DFT-LDA predicts that the (10-10) surface of Zr3IrNi2Zn3 [P-62m] (18.3 Å film) has an average DOS within approximately ±0.2 eV of the Fermi level of 0.807 states/eV per atom.

TM predicts that the (11-20) facet of IrB3 [P63/mmc] (4.4 Å slab) has an average DOS within approximately ±0.2 eV of the Fermi level of 0.475 states/eV per atom.

HSE gives the (10-10) facet of Hf6GeAs2 [P-62m] (12.4 Å slab) an average DOS within approximately ±0.2 eV of the Fermi level of 0.477 states/eV per atom.

optB88-vdW gives the (10-10) facet of Hf2VN3 [P-3m1] (10.8 Å slab) (remark: doubtful) an average DOS within approximately ±0.2 eV of the Fermi level of 0.465 states/eV per atom.

HSE predicts that the (001) surface of La3PSe2 [Immm] (19.2 Å film) has an average DOS within approximately ±0.2 eV of the Fermi level of 0.366 states/eV per atom.

HSE predicts that ZrTa3Al2C2 [P3m1] has an average DOS within approximately ±0.2 eV of the Fermi level of 0.281 states/eV per atom.

GGA-PBEsol predicts that Ru4Ni [Immm] has an average DOS within approximately ±0.2 eV of the Fermi level of 0.966 states/eV per atom, a Hill shear modulus of 176.8 GPa, a Young's modulus (Voigt–Reuss–Hill average) of 447.0 GPa, a polycrystalline Poisson's ratio ν (Hill average) of 0.264, a polycrystalline longitudinal sound velocity of 6.790 km s⁻¹ and a polycrystalline transverse sound velocity of 3.843 km s⁻¹.

DFT-LDA predicts that the (110) surface of TiPtCuAl [F-43m] (10.8 Å film) has an average DOS within approximately ±0.2 eV of the Fermi level of 0.583 states/eV per atom.

GGA-PBEsol gives TiRu5Si4 [P4/mmm] an average DOS within approximately ±0.2 eV of the Fermi level of 0.234 states/eV per atom.

TM predicts that the (11-20) facet of MgScAu2Si2 [P-6m2] (6.3 Å slab) has an average DOS within approximately ±0.2 eV of the Fermi level of 0.284 states/eV per atom.

GGA-PBEsol predicts that the (010) facet of TiRu3Al2 [Cmmm] (19.0 Å slab) has an average DOS within approximately ±0.2 eV of the Fermi level of 0.748 states/eV per atom.

r2SCAN+D3(BJ)-ATM gives the (100) surface of Ag3CuIn [Pnma] (3.5 Å film) an average DOS within approximately ±0.2 eV of the Fermi level of 0.437 states/eV per atom.

r2SCAN+SOC gives the (001) surface of AuAg [Pmma] (10.0 Å film) an average DOS within approximately ±0.2 eV of the Fermi level of 0.267 states/eV per atom.

r²SCAN predicts that the (101) surface of HfTi2Al4 [I4/mmm] (8.3 Å film) has an average DOS within approximately ±0.2 eV of the Fermi level of 0.744 states/eV per atom.

r²SCAN predicts that Co5Cu2 [R-3m] has an average DOS within approximately ±0.2 eV of the Fermi level of 0.634 states/eV per atom, a spin polarization near the Fermi level of -58.33 % and a largest on-site spin moment of 1.889 μB.

r2SCAN+D3(BJ)+SOC gives the (001) surface of Pt5Cu6Zn [Immm] (17.1 Å film) an average DOS within approximately ±0.2 eV of the Fermi level of 0.511 states/eV per atom.

r²SCAN gives the (010) surface of TiAu9 [C2/m] (6.0 Å film) an average DOS within approximately ±0.2 eV of the Fermi level of 0.478 states/eV per atom.

GGA-PBEsol gives AuCu3-type YbTl3 (remark: doubtful: two programs disagree under PBEsol) an average DOS within approximately ±0.2 eV of the Fermi level of 0.519 states/eV per atom and an average Fermi velocity of 9.498 10⁵ m/s.

r²SCAN gives samarium oxide [P-3m1] an average DOS within approximately ±0.2 eV of the Fermi level of 1.709 states/eV per atom, a spin polarization near the Fermi level of 100 % and a largest on-site spin moment of 4.877 μB.

DFT-LDA predicts that LaRhNiSnSb [P4/nmm] (remark: doubtful) has an average DOS within approximately ±0.2 eV of the Fermi level of 0.684 states/eV per atom.

SCAN+rVV10 predicts that the (010) facet of Y2PdAuAl4 [Amm2] (4.3 Å slab) has an average DOS within approximately ±0.2 eV of the Fermi level of 0.703 states/eV per atom.

r2SCAN+D4 gives a sheet of copper peroxide [R-3m] (4-layer) an average DOS within approximately ±0.2 eV of the Fermi level of 1.047 states/eV per atom.

HSE gives the (11-20) facet of La2Pd2SiAs [P-6m2] (8.6 Å slab) an average DOS within approximately ±0.2 eV of the Fermi level of 0.594 states/eV per atom.

HSE gives the (110) surface of Pt3Au [P4/mmm] (7.9 Å film) an average DOS within approximately ±0.2 eV of the Fermi level of 0.582 states/eV per atom.

GGA-PBEsol gives MoIr [P4/mmm] an average DOS within approximately ±0.2 eV of the Fermi level of 0.525 states/eV per atom and an average Fermi velocity of 7.244 10⁵ m/s.

HSE12s gives the (001) facet of CaIrP [P213] (12.3 Å slab) an average DOS within approximately ±0.2 eV of the Fermi level of 0.399 states/eV per atom.

GGA-PBEsol predicts that SrAu6Si [R-3m] has an average DOS within approximately ±0.2 eV of the Fermi level of 0.343 states/eV per atom, a Hill shear modulus of 11.32 GPa, a Young's modulus (Voigt–Reuss–Hill average) of 32.77 GPa, a second-order elastic constant C11 of 165.1 GPa, a second-order elastic constant C12 of 90.35 GPa and a second-order elastic constant C13 of 79.92 GPa.

BEEF-vdW predicts that the (100) facet of CoPTe [Pmn21] (9.0 Å slab) has an average DOS within approximately ±0.2 eV of the Fermi level of 0.581 states/eV per atom.

GGA-PBEsol predicts that Pd2NiTe6 [P-31m] (remark: doubtful) has an average DOS within approximately ±0.2 eV of the Fermi level of 0.421 states/eV per atom.

DFT-LDA gives the (110) facet of Pt2PdCu3 [P4/mmm] (7.7 Å slab) (remark: doubtful) an average DOS within approximately ±0.2 eV of the Fermi level of 1.101 states/eV per atom.

GGA-PBEsol gives the (001) facet of Mn6Co5Pt [Immm] (18.2 Å slab) an average DOS within approximately ±0.2 eV of the Fermi level of 0.951 states/eV per atom, a spin polarization near the Fermi level of 53.17 % and a largest on-site spin moment of 3.438 μB.

SG4 gives the (111) facet of Sr2Ca6Ir [Fm-3m] (19.5 Å slab) (remark: doubtful) an average DOS within approximately ±0.2 eV of the Fermi level of 0.815 states/eV per atom.